We ran optB88-vdW on ordered Sn₀.₁₂₅Ge₀.₂₅Si₀.₆₂₅ [R3m] and found that its theoretical lowest direct bandgap is 0.305 eV. When SrGeF6 [R-3] is calculated with LDA (VWN), the theoretical lowest direct bandgap is 6.142 eV. We ran DD-r²SCANH on CdMg2STe2 [C222] and found that its theoretical lowest direct bandgap is 1.914 eV. When AgAuAl₂O₄ [P6̄m2] (under uniaxial strain of +3% in the [0001] direction) is calculated with HSE, the theoretical lowest direct bandgap is 2.970 eV. When Ag3As11 [Cm] (-2% biaxial strain in the (001) plane) is calculated with DSH, the theoretical lowest direct bandgap is 1.070 eV. We ran HISS on In2BiSbS4 [P2/m] and found that its theoretical lowest direct bandgap is 0.257 eV. When HfSi₃C₄ [R3m] is calculated with r²SCAN+rVV10, the theoretical lowest direct bandgap is 1.695 eV. When AcLaTl₂Se₂S₂ [P2/m] (strained +2.25% in shear between [010] and [100]) is calculated with HSE12, the theoretical lowest direct bandgap is 2.928 eV. When BaLuO₆Br [P312] (under 3 GPa) is calculated with HSE03, the theoretical lowest direct bandgap is 2.756 eV. When Cs2PbZn2Se4 [C2/m] (on the lattice of Cs2PbZn2S4) is calculated with r²SCAN, the theoretical lowest direct bandgap is 1.822 eV. We ran r²SCAN on macedonite (lead titanate) (under uniaxial strain of -3.6% in the [100] direction) (remark: doubtful: two programs disagree under PBEsol) and found that its theoretical lowest direct bandgap is 3.121 eV. We ran GGA-PBEsol on CsIrSe₂ [R3m] and found that its theoretical lowest direct bandgap is 1.157 eV. We ran r²SCAN+rVV10 on Mg2YNbO6 [R3] and found that its theoretical lowest direct bandgap is 4.304 eV. When Ba₂LaTaO₆ [R3̄] is calculated with evGW@r²SCAN, the theoretical lowest direct bandgap is 6.012 eV. We ran HSE on YGa3N4 [Pmm2] (on the lattice of InGa3N4) and found that its theoretical lowest direct bandgap is 3.152 eV. When GaAl₃P₃As [Pm] is calculated with DD-RSH-CAM, the theoretical lowest direct bandgap is 2.377 eV. When In2TeSe [Cm] (+3% uniaxial strain along [010]) is calculated with HSE06+D3, the theoretical lowest direct bandgap is 1.437 eV, the energy relative to the unstrained structure is 3.785 meV per atom and the tension-positive uniaxial stress is 1.276 GPa. We ran GGA-PBEsol on AgAlSe2 [P3m1] (-1.5% biaxial strain in the (0001) plane) and found that its theoretical lowest direct bandgap is 0.924 eV. Experimentally, unstrained AgAlSe2 (chalcopyrite, I-42d) has a band gap of 2.55 eV. We ran TASK on barium titanate [R3̄] and found that its theoretical lowest direct bandgap is 4.467 eV. As measured, BaTiO3 (tetragonal, P4mm) has a smallest direct gap of 3.05 eV (single crystal, 298 K, from k^2 extrapolation, optical absorption edge). When NaAg₃SiSe₄ [P4̄3m] (lattice fixed to that of NaAg₃TiSe₄) is calculated with MS1, the theoretical lowest direct bandgap is 0.761 eV. When Hf2SnSiO8 [Cmm2] is calculated with r²SCAN50, the theoretical lowest direct bandgap is 8.251 eV. When cubic cadmium peroxide [Pa3̄] is calculated with HSE, the theoretical lowest direct bandgap is 3.089 eV. We ran r²SCAN on ordered In₀.₅Al₀.₅S [C2/c] and found that its theoretical lowest direct bandgap is 1.090 eV. When chalcopyrite zinc germanium arsenide (under 2 GPa) is calculated with HSE, the theoretical lowest direct bandgap is 1.164 eV. As measured, ZnGeAs2 (I-42d) at ambient pressure has a band gap of 1.16 eV (thermal gap, extrapolated to 0 K, conductivity). We ran HLE16 on GaAl₂PAs₂ [P3m1] (+2.4% (0001) biaxial strain, out-of-plane dimension fixed) and found that its theoretical lowest direct bandgap is 1.450 eV. We ran r²SCAN on CN [Pnnm] (under uniaxial strain of -1% in the [010] direction) and found that its theoretical lowest direct bandgap is 4.965 eV. We ran r²SCAN on Be₂Zn₃SSe₄ [R3m] and found that its theoretical lowest direct bandgap is 2.519 eV. When Au₂SiS₃ [Cc] (lattice fixed to that of Au₂GeS₃) is calculated with HSE, the theoretical lowest direct bandgap is 2.485 eV. When WMo₂STe₃Se₂ [Cm] ((001)-plane biaxial strain: -1.5%) is calculated with rVV10, the theoretical lowest direct bandgap is 1.221 eV. When Mg₂Cd₄S₃Se₃ [P3m1] ((0001)-plane biaxial strain: +1%) is calculated with HSE, the theoretical lowest direct bandgap is 2.068 eV. When MgCdSTe [Pmm2] ((001)-plane biaxial strain: -4.5%) is calculated with revPBE0, the theoretical lowest direct bandgap is 2.519 eV. We ran GGA-PBEsol on magnesium indium sulfide [P4̄2m] (lattice fixed to that of MgIn₂Se₄) and found that its theoretical lowest direct bandgap is 1.383 eV.